| Compound | System | Functional | Remark | Relative potential energy (reference: substrate at rest, projectile far from the surface) [eV] |
|---|---|---|---|---|
| hydroxylated monoclinic HfO2(-111), with 2.3 terminal OH, 2.3 bridging OH and 2.3 H2O per nm² | one impact of a neutral 25 eV Ar atom, θi = 0°, b = 1.16 Å from H at +0.2 Å and 1.18 Å from O at −0.3 Å relative to the top, T_slab = 0 K, at max force on the projectile | RPBE on r2SCAN geometries | not checked against measurements; one trajectory, not a mean | 17.46 |
| Br-Si(100)(2×1) with one Si-Br bond on each dimer atom | one impact of a neutral 25 eV Kr atom, normal incidence aimed 0.93 Å from Br and 0.70 Å from Si, the first 2.1 Å above the top and the second at the top, slab at 0 K, at F_max on the projectile | PBEsol on r2SCAN geometries | not checked against measurements; one trajectory, not a mean | 9.97 |